First-principles data

Calculations on the (100) surface plane of Nb3Mo4 (C2/m) (thickness t = 10.1 Å) with GGA-PBEsol (remark: doubtful: it includes the strain energy of another functional's geometry) yield a surface energy of 3.37 J/m². Calculations on the (110) surface of Mo (Im-3m) (6.6 Å film) with optB88-vdW (remark: doubtful: it includes the strain energy of another functional's geometry) yield a surface energy of 3.08 J/m². Measurements on Mo (Im-3m) find a mean surface energy of 1.96 J/m² (at melting point). With GGA-PBE, we obtain for the (111) surface of bcc Fe (Im-3m) (9.0 Å film) a surface energy of 2.76 J/m². Experiment gives Fe (bcc, Im-3m) a mean surface energy of 2.1 J/m². With MACE-MPA-0 (machine-learned potential), we obtain for the (100) surface plane of ordered Hf0.5Zr0.5O2 (I-4m2) (thickness t = 6.0 Å) a surface energy of 0.89 J/m².